Calculated properties

Crystal	Symmetry	Method	Result
Na3AlSb2	Ibam	r²SCAN+rVV10	magnitude of the Sb quadrupole coupling constant 197 MHz; highest nuclear quadrupole resonance frequency of antimony 59.1 MHz
La2Pd4Sn3Ge	P-4m2	r2SCAN	magnitude of the Ge quadrupole coupling constant 41.1 MHz; highest nuclear quadrupole resonance frequency of germanium 6.85 MHz
CsLu(SeO4)2	P-3	r2SCAN	magnitude of the Lu quadrupole coupling constant 361 MHz; highest nuclear quadrupole resonance frequency of lutetium 77.4 MHz; EFG V_zz (Se) -6.39 ×10²¹ V/m²; asymmetry parameter of the electric field gradient at Se 0.00
PbSnGeCl6	P4_2nm	r²SCAN+rVV10	magnitude of the Ge quadrupole coupling constant 5.81 MHz; highest nuclear quadrupole resonance frequency of germanium 0.953 MHz
NH4SbO2	P21/c	r²SCAN+rVV10	magnitude of the Sb quadrupole coupling constant 534 MHz; highest nuclear quadrupole resonance frequency of antimony 154 MHz
Ca2GdMoO6	P2_1/c	r²SCAN+U	magnitude of the Gd quadrupole coupling constant 295 MHz; highest nuclear quadrupole resonance frequency of gadolinium 169 MHz; EFG V_zz (Mo) 6.70 ×10²¹ V/m²; asymmetry parameter of the electric field gradient at Mo 0.34; magnitude of the Mo quadrupole coupling constant 3.57 MHz; highest nuclear quadrupole resonance frequency of molybdenum 1.05 MHz
La4Zn2O	I4/mmm	r2SCAN	magnitude of the O quadrupole coupling constant 1.80 MHz; highest nuclear quadrupole resonance frequency of oxygen 0.539 MHz
Co2PdPtGe2	P4mm	r2SCAN	magnitude of the Pd quadrupole coupling constant 73.9 MHz; highest nuclear quadrupole resonance frequency of palladium 22.2 MHz